formula  symmetry  system  method  remark  result  measured
LiCl  P63mc  -  r2SCAN+rVV10  -  formation energy from the elements -2.11 eV per atom  LiCl (phase not stated): formation enthalpy = -97.6 kcal/mol (from solid metal and gaseous halogen)
Li2Er2B2SeO10  P21/c  (100) surface  r²SCAN  -  surface energy 0.81 J m⁻²  -
B3 BeSe  -  -  r²SCAN  -  a-axis lattice thermal conductivity at 300 K (r2SCAN, phonon BTE) 100.24 W/m-K; κ_ph(300 K) parallel to b from the Peierls–Boltzmann equation at the r²SCAN level 100.24 W/m-K; lattice thermal conductivity κ_L in the c direction at 300 K from the phonon BTE with the r2SCAN functional 100.24 W/m-K; phonon mean free path at 50% cumulative lattice thermal conductivity at 300 K (BTE, r2SCAN) 124.4 nm; isotope-pure κ_ph at T = 300 K, averaged over directions (BTE, r2SCAN) 240.32 W/m-K; relative weight of four-phonon processes in the scattering of heat-conducting phonons at 300 K (r2SCAN Boltzmann transport) 7.8 %  -
ordered Sr0.25Ca0.75SnO3  Pm  -  r²SCAN  -  largest principal value of the r2SCAN BTE lattice thermal conductivity tensor at 300 K 5.18 W/m-K  -
YInN2  Pna21  -  AMSET (on r2SCAN's bands)  -  electron mobility in the photodiode 111.2 cm² V⁻¹ s⁻¹; hole drift mobility in the photodiode 1.5 cm² V⁻¹ s⁻¹  -
(0001) Hf3TaAl2C2 surface  P3m1  -  r²SCAN  -  surface energy 2.08 J m⁻²  -
KLiTe  P4/nmm  -  G0W0 with spin-orbit coupling  -  calculated band gap E_g 4.04 eV  -
weberite Ca2Sb2O7  -  -  r2SCAN+U  -  calculated minimum direct band gap 3.03 eV  -
Mn3Pd7  C2/m  (20-1) surface  r²SCAN  -  work function Φ 4.58 eV  -
Sr2CuZn2P3  P63/mmc  -  r²SCAN  -  magnetic moment 0.00 μB/atom  -
BeSnP2  I-42d  temperature: 600, bands: hse06, carriers: holes, doping: 19  AMSET without the carriers' screening of phonons (r2SCAN's bands fitted to HSE06's, with spin-orbit coupling)  -  p-type Seebeck coefficient S (10¹⁹ cm⁻³, 600 K, AMSET) 389 μV K⁻¹; p-type PF_max (AMSET, 600 K) 42.2 μW/(cm K²); maximum p-type power factor along the best axis at 600 K from AMSET 44.6 μW/(cm K²); ratio of the maximum p-type power factor along the best axis to the worst-axis power factor at the same carrier concentration (AMSET, 600 K) 1.1; peak p-type ZT at 600 K with an assumed lattice thermal conductivity 1.07  -
α-TiNBr  -  -  the Bethe-Salpeter equation for an X-ray absorption spectrum (on r2SCAN's bands)  -  Bethe–Salpeter N 1s photoabsorption cross section at the lowest-energy peak 2.82 Mb  -
PbZrO4  I41/a  -  DD-RSH-CAM with spin-orbit coupling  -  calculated band gap E_g 3.55 eV  -
Bi3InTa4O16  P1  -  G₀W₀@r2SCAN (with r2SCAN's spin-orbit coupling added)  -  calculated minimum direct band gap (G0W0+SOC) 4.31 eV; lowest direct bandgap relative to the fundamental bandgap (one-shot GW with spin-orbit interaction) 0.04 eV  -
Hf2ON2  P1  -  r2SCANh  -  calculated band gap E_g 3.03 eV  -
K3GaS3  P21/c  -  HSE  -  calculated minimum direct band gap 3.97 eV; calculated E_g^SOC 3.91 eV  -
Ac3AlS6  Cmc21  -  r2SCAN+rVV10  -  volume per atom 28.2 Å³ per atom  -
CsErS2  R-3m  -  r2SCAN+rVV10  4f moments left out  magnetic moment 0.00 μB/atom  -
ordered Hf0.5Zr0.5O2  P21/c  -  HSE  -  calculated band gap E_g 5.39 eV  -
(010) MnCoB surface  Fmmm  -  r²SCAN  -  surface energy 2.56 J m⁻²  -
(101) LuCuAsO surface  P4/nmm  -  r²SCAN  -  work function Φ 3.20 eV  -
Ca11Cu4In9  Cmmm  -  r²SCAN  -  rigidity modulus 24 GPa; Young modulus 60 GPa  -
Ca2In3Sn3  Pmmm  -  r²SCAN  -  volume per atom 26.2 Å³ per atom  -
Sc5Sb4S  I4/m  -  r2SCAN, intrinsic part, bands filled at 300 K  -  spin Hall conductivity (r2SCAN) -43 ħ/e S/cm; σ_SH (r2SCAN, spin ∥ spin current) 7 ħ/e S/cm  -